Computed values

## CoRu (Cmmm)
MACE-MPA-0 (machine-learned potential) results
ΔE relative to the CuPt-type structure: 191.5 meV/atom

## CuNi (Pm-3m)
MACE-MPA-0 (machine-learned potential) results
ΔE relative to the CuPt-type structure: 75.81 meV/atom

## AlTa (Pm-3m)
PET-OMAD-S (machine-learned potential) results
ΔE relative to the CuPt-type structure: 163.6 meV/atom

## CoFe (Cmmm)
MACE-MPA-0 (machine-learned potential) results
ΔE relative to the CuPt-type structure: -63.22 meV/atom

## PdFe (Pm-3m)
revPBE results
remark: not the ground state; doubtful: it includes the strain energy of another functional's geometry
ΔE relative to the CuPt-type structure: 37.55 meV/atom

## InTi (P-6m2)
DFT-LDA results
remark: doubtful: it includes the strain energy of another functional's geometry
ΔE relative to the CuPt-type structure: -7.36 meV/atom

## AuAg (Pm-3m)
r2SCAN meta-GGA results
remark: doubtful: it includes the strain energy of another functional's geometry
ΔE relative to the CuPt-type structure: 29.01 meV/atom

## ZrHf (Pm-3m)
SevenNet-l3i5 (machine-learned potential) results
ΔE relative to the CuPt-type structure: 69.26 meV/atom

## AuPt (Pm-3m)
EAM (force field) results
ΔE relative to the CuPt-type structure: -14.59 meV/atom

## NiFe (Pm-3m)
WC results
remark: doubtful: it includes the strain energy of another functional's geometry
ΔE relative to the CuPt-type structure: 91.82 meV/atom

## NiPt (Pm-3m)
MEAM (force field) results
ΔE relative to the CuPt-type structure: 263.9 meV/atom

## B2 CuTi (Pm-3m), starting from the CsCl-type structure
r2SCAN meta-GGA results
remark: doubtful: it includes the strain energy of another functional's geometry
ΔE relative to the CuPt-type structure: -238.7 meV/atom